First-principles data

freestanding HfO₂ membrane with (001) faces and 5 cation layers, derived from the polar oIII polymorph (Pca2_1), uncapped clean surfaces, c-axis polar, sides named for the polarization inherited from the bulk on cutting
functional: r2SCAN+rVV10
remark: not checked against measurements; the film left that phase as it relaxed, and what it became depends on the search; the k-mesh can miss a band edge
ionization energy at the positive polar face: 7.45 eV
IE of the P⁻ face: 7.48 eV
P+ surface electron affinity: 3.27 eV
electron affinity of the negative polar surface: 3.30 eV
theoretical band gap (counting any surface states): 4.18 eV

antipolar Pbca Hf₀.₅Zr₀.₅O₂ (011) slab in vacuum (5 cation layers), indexed with a = 10.0 Å, b = 5.2 Å, c = 5.1 Å, alternating Hf/Zr layers, no adsorbates
functional: r2SCAN+rVV10
remark: the same calculation in HSE06 missed its lab check; it may have no barrier to the lower form; only metastable; the k-mesh can miss a band edge
IP (bulk VBM, higher-vacuum-level side): 7.11 eV
ionisation energy I from bulk E_v at the face with lower E_vac: 6.54 eV

a free-standing (110) film of 3 cation layers cut from non-polar orthorhombic (Pbcn) ZrO2, indexed on a 5.0 × 5.6 × 5.2 Å cell, bare
functional: one-shot HSE06 on r2SCAN+rVV10 orbitals and geometries
remark: not checked against measurements; the Pbcn crystal isn't quite a minimum; it may have no barrier to the lower form; only metastable; the k-mesh can miss a band edge
mean ionization potential (IP) of the top and bottom surfaces: 7.08 eV
average electron affinity (EA) of the top and bottom surfaces: 1.67 eV
theoretical band gap (counting any surface states): 5.41 eV